First-principles data

Formula  Space group  Functional  Result
orthorhombic La$_2$IrSi$_3$  No. 69  DFT (r2SCAN)  minimum iridium–silicon bond distance d$_{min}$ 2.38 Å; minimum lanthanum–iridium bond distance d$_{min}$ 3.22 Å; minimum lanthanum–silicon bond distance d$_{min}$ 3.24 Å
monoclinic Ba$_2$Sn$_2$Sb$_3$  No. 12  r2SCAN+rVV10  minimum tin–antimony bond distance d$_{min}$ 2.91 Å; minimum barium–antimony bond distance d$_{min}$ 3.47 Å
cubic CaMnO$_2$  No. 227  r2SCAN+U  minimum manganese–oxygen bond distance d$_{min}$ 2.27 Å; minimum calcium–oxygen bond distance d$_{min}$ 2.35 Å
hexagonal PtTi$_3$N$_2$  No. 194  DFT (r2SCAN)  minimum titanium–nitrogen bond distance d$_{min}$ 2.06 Å; minimum platinum–titanium bond distance d$_{min}$ 2.75 Å
V6CrAl2  P-3m1  DFT (r2SCAN)  minimum vanadium–chromium bond distance d$_{min}$ 2.44 Å; V–V nearest-neighbor distance 2.52 Å; minimum vanadium–aluminum bond distance d$_{min}$ 2.61 Å
AuCdSb  F-43m  DFT (r2SCAN)  minimum gold–cadmium bond distance d$_{min}$ 2.86 Å; minimum gold–antimony bond distance d$_{min}$ 2.86 Å
orthorhombic Cs$_2$PdPt$_2$S$_4$  No. 69  r2SCAN+rVV10  minimum platinum–sulfur bond distance d$_{min}$ 2.35 Å; minimum palladium–sulfur bond distance d$_{min}$ 2.37 Å; minimum cesium–sulfur bond distance d$_{min}$ 3.57 Å
trigonal Rb$_3$Cu$_2$MgBr$_9$  No. 164  r2SCAN+rVV10  minimum copper–bromine bond distance d$_{min}$ 2.56 Å; minimum magnesium–bromine bond distance d$_{min}$ 2.64 Å; minimum rubidium–bromine bond distance d$_{min}$ 3.64 Å
Cu6TaO8  I422  DFT (r2SCAN)  minimum copper–oxygen bond distance d$_{min}$ 1.93 Å; minimum tantalum–oxygen bond distance d$_{min}$ 2.13 Å
orthorhombic La$_3$Ga$_2$Sn$_3$  No. 63  DFT (r2SCAN)  minimum gallium–tin bond distance d$_{min}$ 2.89 Å; Sn–Sn nearest-neighbor distance 2.94 Å; minimum lanthanum–gallium bond distance d$_{min}$ 3.10 Å; minimum lanthanum–tin bond distance d$_{min}$ 3.26 Å
rhombohedral Sr$_2$YRh$_9$  No. 166  DFT (r2SCAN)  Rh–Rh nearest-neighbor distance 2.57 Å; minimum yttrium–rhodium bond distance d$_{min}$ 3.06 Å; minimum strontium–rhodium bond distance d$_{min}$ 3.12 Å
CsKTcI6  P312  r2SCAN+rVV10  minimum technetium–iodine bond distance d$_{min}$ 2.74 Å; minimum potassium–iodine bond distance d$_{min}$ 3.46 Å; minimum cesium–iodine bond distance d$_{min}$ 3.76 Å
orthorhombic MnPd$_3$Au$_2$  No. 65  DFT (r2SCAN)  minimum palladium–gold bond distance d$_{min}$ 2.76 Å; minimum manganese–palladium bond distance d$_{min}$ 2.77 Å
monoclinic RbTl$_3$U$_2$S$_6$  No. 12  r2SCAN+rVV10  minimum uranium–sulfur bond distance d$_{min}$ 2.51 Å; minimum thallium–sulfur bond distance d$_{min}$ 2.96 Å; minimum rubidium–sulfur bond distance d$_{min}$ 3.17 Å
hexagonal Cs$_2$K$_3$AuP$_2$  No. 194  r2SCAN+rVV10  minimum gold–phosphorus bond distance d$_{min}$ 2.38 Å; minimum potassium–gold bond distance d$_{min}$ 3.28 Å; minimum potassium–phosphorus bond distance d$_{min}$ 3.31 Å; minimum cesium–phosphorus bond distance d$_{min}$ 3.62 Å
tetragonal Y$_3$Pt$_{12}$Ga  No. 123  DFT (r2SCAN)  minimum platinum–gallium bond distance d$_{min}$ 2.73 Å; Pt–Pt nearest-neighbor distance 2.73 Å; minimum yttrium–platinum bond distance d$_{min}$ 2.88 Å